Simulation summary

When TiAlScSrO6 [R3, No. 146] is calculated with HSE06, the calculated smallest direct band-gap energy E_g,dir is 5.09 eV.
We ran r2SCAN+U on VFe2O4 [Imma, No. 74] and found that its calculated smallest direct band-gap energy E_g,dir is 0.58 eV.
When TiF4 [P-421m] is calculated with r2SCAN+U+rVV10, the calculated smallest direct band-gap energy E_g,dir is 5.42 eV.
When FeTlTe2 [Fdd2, No. 43] is calculated with HSE06, the calculated smallest direct band-gap energy E_g,dir is 1.35 eV and the bandgap calculated with spin–orbit coupling (SOC) is 1.24 eV. As measured, FeTlTe2 (phase not stated) has a band gap of 0.42 eV (electrical conductivity vs temperature).
When Li2NaB3C3 [Pnma, No. 62] is calculated with HSE06, the calculated smallest direct band-gap energy E_g,dir is 1.98 eV.
We ran r2SCAN+rVV10 on PbKP [P3m1, No. 156] (NM calculation) and found that its calculated smallest direct band-gap energy E_g,dir is 0.87 eV.
We ran HSE06 on Co3La2O7 [P2_1, No. 4] and found that its calculated smallest direct band-gap energy E_g,dir is 1.98 eV.
When Mn2TiO6 [Pmn21] is calculated with r2SCAN, the calculated smallest direct band-gap energy E_g,dir is 1.49 eV.
We ran r2SCAN on CrScFeYN4 [C2/m, No. 12] and found that its calculated smallest direct band-gap energy E_g,dir is 0.73 eV.
When YbMnSiO5 [P-1] is calculated with HSE06, the calculated smallest direct band-gap energy E_g,dir is 3.14 eV.
We ran HSE06 on MnSr3O4 [Pca2_1, No. 29] and found that its calculated smallest direct band-gap energy E_g,dir is 2.86 eV.
When SnZr2Se6 [P-31m, No. 162] is calculated with HSE06, the calculated smallest direct band-gap energy E_g,dir is 0.83 eV and the bandgap calculated with spin–orbit coupling (SOC) is 0.34 eV.
When Zr3CO4 [R-3m] is calculated with r2SCAN+rVV10, the calculated smallest direct band-gap energy E_g,dir is 1.83 eV.
We ran r2SCAN+rVV10 on SnSc2O5 [P2_1/c, No. 14] and found that its calculated smallest direct band-gap energy E_g,dir is 4.51 eV.
We ran r2SCAN on Ga2CuSi2N5 [P-6m2, No. 187] and found that its calculated smallest direct band-gap energy E_g,dir is 1.63 eV.
When Sn2Cr2S5 [Pc, No. 7] is calculated with r2SCAN+rVV10, the calculated smallest direct band-gap energy E_g,dir is 0.88 eV.